* Mg10ZnCdO12 [P-1]: PBE+D3 (remark: doubtful: it includes the strain energy of another functional's geometry) formation energy per atom -2.4 eV per atom
* Ga1 In3 O6 [R3], Ga-site Al, 1/4 substitution: DFT (PBE) length of lattice vector a 5.439 angstrom, c-axis lattice parameter 14.40 angstrom, mean dopant-site bond length (CN = 6) 1.983 angstrom, ΔV/V (per-atom volumes) -0.887 %
* Cl1 O3 Rb1 [R3m], Rb-site Sr, 25% Sr doping: DFT (PBEsol) M_tot per cell 1 μ_B, maximum atom-resolved spin moment 0.077 μ_B
* Co1 Rh1 [P6̄m2], (112̄0) face, film 9.3 angstroms in thickness: DFT (PBE) work function φ 4.5 eV